DFT results

Formula & System & Theory & Remark & Result \\
\hline
gas-phase dissociative ionization e⁻ + HfH(NMe2) → HfH⁺ + NMe2 + 2 e⁻ & - & PBE0-D3(BJ)//ωB97X-D3(BJ) & not checked against measurements; the spin-orbit correction may lower a closed shell slightly too much & thermodynamic energy threshold E$_{thr}$ at 0 K 10.82 eV \\
gallium nitride (GaN) & gold interstitial defect, total magnetic moment 0 μB for q = +1 and 1 μB for q = 0, metastable configuration at q = +1 & HSE06 & one vibration describes it poorly; from an extrapolated curve; such barriers missed their lab check, and real ones can be far lower & Marcus electron-capture barrier, q = +1 0.13 eV; Marcus activation energy for hole capture by the defect in charge state 0 0.93 eV \\
gas-phase ion-pair formation e⁻ + SnCl4(NMe3) → SnCl4⁻ + NMe3⁺ + e⁻ & - & r2SCAN-D4//ωB97X-D3(BJ) & not checked against measurements & thermodynamic energy threshold E$_{thr}$ at 0 K 5.68 eV \\
SO$_2$ on an initially clean (111) surface of CoSi$_2$, topmost layers Si-Co-Si & molecularly adsorbed at 0.91 per nm² & vdW-DF2 & - & shortest interfacial S-Co bond, adsorbate S to substrate Co 2.29 Å \\
a-Al$_2$O$_3$ (7.2 OH/nm²) & MoCl5 adsorbed on a full inhibitor layer of trichloro(propyl)silane (bound by Si(nPr)Cl3 + H* → SiC3H7Cl2* + HCl; 2.7 per nm²), surface cell area 1.11 nm², p = 10 Pa & transition-state theory on HSE06-D3(BJ)//r2SCAN+rVV10 & not checked against measurements; one patch of a glass that a learned potential made; the slab has a lower form; with estimated vibrations & log10 θ$_{eq}$ of the intact molecule at 400 °C, neglecting reactions -5.7 \\
reaction AlH2(acac)* → AlH(acac)* + H* on Al/Sc-terminated Al3Sc(111) & acac: acetylacetonate & harmonic transition-state theory on RPBE//rev-vdW-DF2 & the reactant is unbound in this method, so this means little & log10 of the forward rate constant in s⁻¹ at 200 °C 12.7; log10 of the forward rate constant in s⁻¹ at 300 °C 12.8; log10 of the forward rate constant in s⁻¹ at 400 °C 12.8 \\
gas-phase dissociative electron attachment e⁻ + Mo(NtBu)2Br2 → Mo(NtBu)2Br⁻ + Br & - & PBE0-D3(BJ)//ωB97X-D3(BJ) & not checked against measurements & thermodynamic energy threshold E$_{thr}$ at 0 K 2.11 eV \\
amorphous InGaZnO4 of low density (5.24 g/cm³) & In atom (neighbours O at 2.06, 2.07, 2.21 and 2.45 Å; H at 1.90 Å; nearest metal Zn at 2.80 Å; 1.9 Å from the defect) at an O vacancy holding one H (charge 0; as H on metal; the missing O was bonded to 1 In and 2 Zn; nearest metals Zn at 1.9 Å, In at 2.4 Å, Zn at 2.9 Å, Ga at 3.1 Å and Ga at 3.4 Å) & LAK on r2SCAN geometries & a learned potential made the glass; the structure isn't a minimum in HSE06; this form is never the stable one in HSE06 & s-orbital spin population in the atom's PAW sphere 0.012 electrons; on-site p spin magnetisation within the PAW radius 0.014 electrons; d contribution to the atomic spin moment inside the PAW sphere 0.002 electrons \\